Simulation summary

the gas-phase reaction RuO4 + SiCl(OSiH3)3 → RuO3(OSi(OSiH3)3)Cl (second reactant: a molecular model of a chloride; surface modeled: silica) was studied in r2SCAN-D4//ωB97X-D3(BJ) (remark: not checked against measurements), where its enthalpy of the singlet transition state relative to the separated reactants at 298 K equals 115.5 kJ/mol. Ti on Ta's site in TaSi2 (P6222) (rich limits set by the pure elements or spontaneous vacancies, ignoring other compounds) was studied in r2SCAN (remark: not checked against measurements), where its heat of solution of bulk titanium at the Ta-rich limit equals -0.36 eV and its heat of solution of bulk titanium at the Si-rich limit equals -1.74 eV. tetragonal P42/nmc ZrO<sub>2</sub> with Sr substituting 6.25% of the cation sites and charge-compensating vacancies on 3.12% of the O sites (0 GPa, Zr<sub>30</sub>Sr<sub>2</sub>O<sub>62</sub> quasirandom supercell, single configuration) was studied in PBEsol (remark: the same calculation in r2SCAN+rVV10 missed its lab check; functionals disagree widely), where its mean static k value at fixed strain equals 52.1, its lowest eigenvalue of the clamped static dielectric tensor equals 25.6, its intermediate principal component of the static permittivity tensor (clamped) equals 51.4 and its maximum principal static dielectric constant, strain-clamped equals 79.3. The reaction [C4H12NSi]* + Ru(EtCp)2 → EtCp* + [C4H12NSi]Ru(EtCp)* (Ru(EtCp)2 = bis(ethylcyclopentadienyl)ruthenium) at a full inhibitor layer of bis(dimethylamino)dimethylsilane (bound by SiMe2(NMe2)2 + H* → SiC4H12N* + C2H7N; 2.3 per nm²) on hydroxylated m-ZrO<sub>2</sub>(-111) with 4.5 × 10¹⁴ bridging OH/cm² (1.33 nm² periodic slab, gas held at 10 Pa) was studied in transition-state theory on rev-vdW-DF2//r2SCAN+rVV10 (remark: not checked against measurements; from a constrained structure, not a true saddle; the final products' energy is unknown; the reference layer relaxed to a lower form; with estimated vibrations), where its log₁₀ of the net reaction rate per surface site (s⁻¹) at 150 °C, side reactions ignored equals -64.7, its log₁₀ of the net reaction rate per surface site (s⁻¹) at 250 °C, side reactions ignored equals -52.7 and its log₁₀ of the net reaction rate per surface site (s⁻¹) at 350 °C, side reactions ignored equals -44.6. the gas-phase dissociative ionization e⁻ + TiCl(NH3) → TiCl⁺ + NH3 + 2 e⁻ was studied in ωB97M-V//ωB97X-D3(BJ) (remark: not checked against measurements; a ground state's spin is unsure), where its thermochemical threshold at 0 K equals 7.94 eV. Within PBEsol, monoclinic (P21/c) HfO2 with Si on 6.25% of the cation sites (clamped to the polar phase's (001) plane at -1% biaxial strain, in its own lowest orientation, one quasi-random Hf30Si2O64 cell) (remark: not checked against measurements) is found to have a mean static k value at fixed strain of 18.7, an out-of-plane static permittivity at fixed strain, long axis along the film normal and twofold axis in plane of 16.8, an orientationally averaged ε<sub>∞</sub> of 4.87, a lowest eigenvalue of the clamped static dielectric tensor of 16.2, an intermediate principal component of the static permittivity tensor (clamped) of 17.5 and a maximum principal static dielectric constant, strain-clamped of 22.4. Within r2SCAN+rVV10, polar o-Hf<sub>0.5</sub>Zr<sub>0.5</sub>O<sub>2</sub> with 6.25% of the cations replaced by Ce ((111) film, equibiaxial strain -1%, one SQS realization, cell contents Hf<sub>15</sub>Zr<sub>15</sub>Ce<sub>2</sub>O<sub>64</sub>) is found to have a crystal volume per cation-sublattice site of 33.63 Å^3, a mean polar shift of the anions from ideal fluorite positions of 0.284 Å and an in-plane film stress, averaged over the two in-plane directions (tensile > 0) of -3.7 GPa. Within r2SCAN molecular dynamics, a lattice O atom given an initial recoil energy in alumina (Al<sub>2</sub>O<sub>3</sub>) (corundum structure, PKA coordinated by 4 Al, 190-atom supercell at 0 K, recoil direction [0.96 -1 0.04 0.74], 29° from the direction to a bonded neighbor, impact parameter 0.8 Å with the O atom 2.6 Å ahead, single trajectory, PKA energy 46.9 eV) is found to have a number of surviving Al vacancies of 0.00, a number of surviving O vacancies of 1, a final count of defect atoms (interstitials + shifted atoms + antisites) of 2, a number of atoms relocated to another lattice site of their own species of 1 and a final distance of the primary recoil atom from its original lattice site of 2.7 Å.